Calculations on Ge$_{5}$Sn(100) surface (C2/m, No. 12) (12.5 Å thick hydrogen-passivated film) with HSEsol (remark: doubtful: the step to a band edge, which was taken from another method's bands, may not hold here) yield a CBM depth below vacuum of 3.9 eV.